DFT results

With DD-RSH-CAM, we obtain for Cl_F in CaF2 (Fm-3m, no. 225) (remark: a further charge may be stable) a minimum stable charge q_min of 0.00 e.
Calculations on the reaction [C5H14NSi]* + Ru(EtCp)2 → EtCp* + [C5H14NSi]Ru(EtCp)* (Ru(EtCp)2 = bis(ethylcyclopentadienyl)ruthenium) at a full inhibitor layer of (dimethylamino)trimethylsilane (bound by SiMe3(NMe2) → SiC5H14N* + ½ H2; 1.9 per nm²) on clean Ru(0001) (in-plane cell area 1.57 nm², pressure of the gas 10 Pa) with transition-state theory on optB88-vdW//r²SCAN+rVV10 (remark: not checked against measurements; from a constrained structure, not a true saddle; the final products' energy is unknown; with estimated vibrations) yield a log10(r_net / s⁻¹) per site at 150 °C, competing reactions neglected of -48.4, a log10(r_net / s⁻¹) per site at 250 °C, competing reactions neglected of -39.5 and a log10(r_net / s⁻¹) per site at 350 °C, competing reactions neglected of -33.4.